DFT results

Task: estimate the HISS result for H interstitial near the amorphous La2O3/amorphous SiO2 interface (3.0 Å from interface 2 in a-La2O3, coordinated by 1 La and 1 O in the +1 charge state and by 3 La in the -1 charge state) (remark: one site in one model; its depth differs with its charge; the same calculation in HSE06 missed its lab check).
Answer: (+1/-1) charge transition level above the VBM of amorphous La2O3 3.70 eV